Task: estimate the DFT-r2SCAN result for Zr2Ir2Ga [C2/c].
Answer: calculated band gap including spin-orbit coupling 0.00 eV

Q: What does DFT-HSE06 give for Sb10S3 [R-3m]?
A: The calculated band gap including spin-orbit coupling is 0.00 eV.

Task: estimate the DFT-r2SCAN result for tetragonal ZnPtYGe2 [#119].
Answer: calculated band gap including spin-orbit coupling 0.00 eV

Q: What does DFT-r2SCAN give for tetragonal Pt5ZrSi [#123]?
A: The calculated band gap including spin-orbit coupling is 0.00 eV.

Task: estimate the DFT-r2SCAN result for orthorhombic IrNi4Mn [#65].
Answer: calculated band gap including spin-orbit coupling 0.00 eV

Q: What does DFT-HSE06 give for hexagonal Pd2SbTe2 [#194]?
A: The calculated band gap including spin-orbit coupling is 0.00 eV.

Task: estimate the DFT-HSE06 result for Y6PtS5 [C2/m].
Answer: calculated band gap including spin-orbit coupling 0.00 eV

Q: What does DFT-r2SCAN give for monoclinic Sn4Sc3Y2 [#14]?
A: The calculated band gap including spin-orbit coupling is 0.00 eV.

Q: What does DFT-r2SCAN give for tetragonal Au5AgSc4 [#123]?
A: The calculated band gap including spin-orbit coupling is 0.00 eV.

Q: What does DFT-HSE06 give for hexagonal NbInS2 [#194]?
A: The calculated band gap including spin-orbit coupling is 0.00 eV.

Q: What does DFT-r2SCAN give for cubic Rh2HfSc [#225]?
A: The calculated band gap including spin-orbit coupling is 0.00 eV.

Task: estimate the DFT-HSE06 result for rhombohedral NaRb3Cs4Br8 [#166].
Answer: calculated band gap including spin-orbit coupling 5.20 eV

Q: What does DFT-r2SCAN give for orthorhombic AuAg14Pd [#38]?
A: The calculated band gap including spin-orbit coupling is 0.00 eV.

Q: What does DFT-r2SCAN give for monoclinic PdMnSb4 [#10]?
A: The calculated band gap including spin-orbit coupling is 0.00 eV.

Q: What does DFT-HSE06 give for orthorhombic AuBa2As3 [#69]?
A: The calculated band gap including spin-orbit coupling is 0.00 eV.

Q: What does DFT-HSE06 give for tetragonal MgCa2SbN [#123]?
A: The calculated band gap including spin-orbit coupling is 0.06 eV.

Q: What does DFT-r2SCAN give for cubic AuK [#221]?
A: The calculated band gap including spin-orbit coupling is 0.00 eV.

Q: What does DFT-r2SCAN give for tetragonal Ni5HfAs [#123]?
A: The calculated band gap including spin-orbit coupling is 0.00 eV.

Q: What does DFT-r2SCAN give for tetragonal Rh4WLi3 [#139]?
A: The calculated band gap including spin-orbit coupling is 0.00 eV.

Task: estimate the r2SCAN+rVV10 result for monoclinic Sn2TlCl6 [#12].
Answer: calculated band gap including spin-orbit coupling 0.00 eV

Task: estimate the DFT-r2SCAN result for monoclinic PtRhLa4 [#15].
Answer: calculated band gap including spin-orbit coupling 0.00 eV

Q: What does DFT-r2SCAN give for La4SnCSb [Cmcm]?
A: The calculated band gap including spin-orbit coupling is 0.00 eV.

Q: What does DFT-r2SCAN give for orthorhombic ZnTa2Ti2 [#69]?
A: The calculated band gap including spin-orbit coupling is 0.00 eV.

Q: What does DFT-r2SCAN give for orthorhombic BiSc4P2 [#63]?
A: The calculated band gap including spin-orbit coupling is 0.00 eV.